B19 TiAu (space group Pmma) | r2SCAN | total magnetic moment per atom: 0.51 Bohr magnetons per atom
(100)-oriented tetragonal YFe2B2 surface (space group No. 139), 3.6 Å film | vdW-DF-cx | total magnetic moment per atom: 0.74 Bohr magnetons per atom
NiCu2, (010) thin film, about 11 Å thick, with Fe for the outermost Cu | WC (remark: doubtful) | total magnetic moment per atom: 0.78 Bohr magnetons per atom
L10 FePt (space group P4/mmm), (110) surface, 9.5 Å film | WC | total magnetic moment per atom: 1.67 Bohr magnetons per atom
MnRh (space group Pm-3m), (110) surface, 12.7 Å film | PW91 | total magnetic moment per atom: 2.08 Bohr magnetons per atom
rhombohedral VCrCl6 (space group No. 146), two-dimensional crystal, 1 layer | rev-vdW-DF2 | total magnetic moment per atom: 0.62 Bohr magnetons per atom
(111)-oriented L12 Fe3Pt surface (space group No. 221), 8.6 Å film | PBE | total magnetic moment per atom: 2.19 Bohr magnetons per atom
(101)-oriented L10 NiFe surface, 10.1 Å film | PBE | total magnetic moment per atom: 1.67 Bohr magnetons per atom
orthorhombic VTaO4 (space group No. 31) | LDA | total magnetic moment per atom: 0.30 Bohr magnetons per atom
(110)-oriented orthorhombic MnCoPtNi surface (space group No. 25), 8.5 Å film | LDA | total magnetic moment per atom: 1.51 Bohr magnetons per atom
(001)-oriented monoclinic Co2Cu surface (space group No. 12), 11.3 Å film | RPBE | total magnetic moment per atom: 1.14 Bohr magnetons per atom
Co, (0001) thin film, about 12 Å thick, with Rh for the outermost Co | PBE | total magnetic moment per atom: 1.27 Bohr magnetons per atom
(010)-oriented orthorhombic Pd4Co2Si3 surface (space group No. 38), 20.6 Å film | PBEsol | total magnetic moment per atom: 0.11 Bohr magnetons per atom
monoclinic CuCrBr4 (space group No. 10) | r2SCAN+rVV10 | total magnetic moment per atom: 0.50 Bohr magnetons per atom
orthorhombic Co6Fe4NiPt (space group No. 42) | PW91 | total magnetic moment per atom: 1.77 Bohr magnetons per atom
Fe (space group Fm-3m), (111) surface, 9.8 Å film | PBEsol (remark: doubtful) | total magnetic moment per atom: 0.28 Bohr magnetons per atom
CoFe, (110) thin film, about 8 Å thick, with Al for the outermost Fe | LDA | total magnetic moment per atom: 1.23 Bohr magnetons per atom
(110)-oriented tetragonal CoCu2 surface (space group No. 139), 6.9 Å film | revPBE | total magnetic moment per atom: 0.57 Bohr magnetons per atom
TiVO4 (space group Cmmm), (010) surface, 6.6 Å film | PBEsol | total magnetic moment per atom: 0.17 Bohr magnetons per atom
spinel Fe2MnO4 (space group Fd-3m) | PW91 (remark: not the ground state) | total magnetic moment per atom: 1.64 Bohr magnetons per atom [observed: saturation moment per atom 0.657 μB (spinel, approximate)]
cubic LaFeO3 (space group No. 221) | PBEsol | total magnetic moment per atom: 0.54 Bohr magnetons per atom [observed: LaFeO3 (orthorhombic perovskite, Pnma): saturation moment per atom 0.0088 μB (single crystal, in a saturating field, weak ferromagnetic moment of canted antiferromagnet, bulk)]
Mn9Ag2IrN3 (space group P-3m1) | r2SCAN | total magnetic moment per atom: 2.17 Bohr magnetons per atom
hexagonal EuAg5 (space group No. 191) | PBEsol | total magnetic moment per atom: 1.19 Bohr magnetons per atom
tetragonal Fe2CoNi (space group No. 123) | PBEsol | total magnetic moment per atom: 1.94 Bohr magnetons per atom